compound, symmetry, case, theory, volume [Å³ per atom]
tetragonal intermetallic IrCuIn4, P4/mmm, -, BLYP, 23.6
WS3, P4/ncc, -, DFT-LDA, 22.6
monoclinic potassium magnesium copper sulfide (KMgCuS2), P2/c, at a pressure of 1.5 GPa, HISS, 22.7
Zr3Ru, Immm, -, PET-OMat-S (machine-learned potential), 20.2
cubic intermetallic BaPt4Mg, F-43m, -, HSE06 hybrid DFT, 19.3
tetragonal intermetallic Pt2CuAl, P4/mmm, -, DFT (PBEsol), 13.6
Rb2CaCl2I2, I4/mmm, +2% biaxial strain in the (001) plane, r2SCAN meta-GGA, 39.6
orthorhombic intermetallic Pt2Ag3Au3, Fmmm, -, HSE12, 16.8